Q: What does r2SCAN+rVV10 shifted to the HSE06 gap give for C12H8Cl2CoN4S2 (space group P-1)?
A: The onset of direct absorption at 1 per μm is 2.82 eV, the calculated onset above band gap is 0.02 eV, the onset of direct absorption at 10 per μm is 2.94 eV, the direct absorption at 589 nm is 0.00 per μm and the efficiency of an ideal solar cell 0.5 μm thick by direct absorption is 4.2 %.

Q: What does r2SCAN+rVV10 give for Ba2HOAt (space group C2/m)?
A: The energy above hull is 0.0 meV/atom, the density is 5.76 g/cm³ and the formation energy with spin-orbit coupling is -1.902 eV/atom.

Task: estimate the r2SCAN meta-GGA result for Na3Cu3As2 (sodium copper arsenide) (space group R-3m).
Answer: mean electron mass 0.18 electron masses

Task: estimate the r2SCAN meta-GGA result for intermetallic V5Ru6Zn (space group Immm).
Answer: calculated band gap 0.00 eV

Task: estimate the r2SCAN meta-GGA result for YAg2GeSe4 (space group Cm).
Answer: resistivity times mean free path along worst axis 64.1 ×10⁻¹⁶ Ω m²

Task: estimate the r2SCAN + spin-orbit coupling result for Hf2FeGe (hafnium iron germanide) (space group P21/m).
Answer: magnetic anisotropy constant 3.18 MJ/m³ and magnetic anisotropy energy 1.4 meV per magnetic atom

Q: What does r2SCAN+U give for La5NiFe4O15 (lanthanum nickel iron oxide) (space group C2/m)?
A: The net moment is 0.24 μB per atom.

Q: What does r2SCAN meta-GGA give for intermetallic Y2Pt2Cu (space group Immm) (remark: metallic, and in good metals electrons carry most of the heat)?
A: The electronic thermal conductivity by Wiedemann Franz at 300 K is 28 W/(m K), the bulk over shear modulus is 3.59, the longitudinal sound speed is 4.02 km/s, the transverse sound speed is 1.81 km/s, the mean sound speed is 2.05 km/s, the Debye temperature is 224 K and the minimum lattice thermal conductivity is 0.58 W/(m K).

Task: estimate the r2SCAN+U result for Fe6OF11 (space group P1).
Answer: site moments (O) 0.23 μB

Q: What does r2SCAN+rVV10 give for intermetallic Ba5Bi3 (space group P63/mcm)?
A: The gap slope with pressure is 101 meV/GPa, the calculated gap slope with log volume is -2.52 eV, the calculated least direct gap slope with log volume is -0.85 eV, the log moment slope with log volume is 0.05 and the hydrostatic bulk modulus is 25.1 GPa.

Task: estimate the r2SCAN+rVV10 result for Y2Rb2SeS3 (space group P3m1).
Answer: mean electron mass 0.58 electron masses

Task: estimate the r2SCAN meta-GGA result for K2U2O7 (potassium uranium oxide) (space group Imma).
Answer: mean Bader charge (K) 0.88 e, mean Bader charge (U) 3.02 e and mean Bader charge (O) -1.11 e